{"compound": "amorphous mixed oxide of indium, gallium and zinc in the atomic proportions 4:2:3", "system": "In atom (bonded to 5 O; 3.43 Å from the defect) at an O vacancy holding one H (charge -1; as H on metal; the missing O was bonded to 2 In and 1 Zn; nearest metals In at 1.7 Å, In at 2.1 Å, Zn at 2.1 Å, In at 3.4 Å and In at 3.5 Å)", "method": "r2SCAN meta-GGA", "remark": "such values missed their lab check, which had only other elements; a learned potential made the glass; metals trap two of the electrons, and in HSE06 such forms are almost never as stable as charge +1", "¹¹⁵In quadrupolar coupling constant C_Q [MHz]": 180, "quadrupolar asymmetry": 0.81}
{"compound": "a-In-Zn-O (cation ratio In:Zn = 1:2)", "system": "Zn atom (bonded to 4 O at 1.98 to 2.11 Å), quenched, defect-free, sample ID 2", "method": "r2SCAN with semicore states", "remark": "such values missed their lab check; a learned potential made the glass", "QCC C_Q for Zn-67 [MHz]": 28.0}